crystal, system, theory, remark, result
"thermal ALD of Ru on Ru(0001) from Ru(EtCp)(dmpd), then O3, then H2", "doses: 10 Pa for 2 s then 100 Pa for 10 s then 100 Pa for 10 s, with 5 s purges, dmpd: 2,4-dimethylpentadienyl", a mean-field microkinetic model on RPBE//rev-vdW-DF2 (worse than guessing on published processes), "this model missed its lab check; the model has no sink for the precursor's carbon, so any that stays limits growth; etching; that may be false, as this functional puts deposition too far uphill; etching may be this functional's error", net Ru growth per cycle (400 °C) -1.1 atoms/nm²
"thermal ALD of RuSi on Ru/Si-terminated CsCl-type RuSi(110) from Ru(chd)(CO)3, then SiHCl3, then H2", "doses: 10 Pa for 2 s then 100 Pa for 10 s then 100 Pa for 10 s, with 5 s purges, chd: 1,3-cyclohexadiene", a mean-field microkinetic model on optB88-vdW//rev-vdW-DF2 (worse than guessing on published processes), "this model missed its lab check; growth from the precursor alone may be false; the model has no sink for the precursor's carbon, so any that stays limits growth; some by-products' volatility is assumed; no growth of RuSi; that may be false, as this functional puts deposition too far uphill", net Ru growth per cycle (200 °C) 0.00 atoms/nm²; net Si growth per cycle (200 °C) 0.00 atoms/nm²